Computed values

r2SCAN meta-GGA gives ScPt₂Zn(112̄0) (space group P6₃/mmc, hexagonal) (10.6 Å slab) a surface energy per unit area of 1.53 J m⁻². SOGGA gives Co₂Pd₂Ni₃(110) (space group Imm2, orthorhombic) (10.4 Å slab) a total magnetic moment per atom of 0.93 Bohr magnetons per atom. HSEsol predicts that Y₂CoZn(110) (space group P4/mmm, tetragonal) (7.2 Å slab) (remark: doubtful) has an E_vac − E_F of 3.44 eV. rev-vdW-DF2 gives the (001) surface of Sb5Se8 (space group F-43m) (17.5 Å film) a computed electronic band gap of 0.00 eV.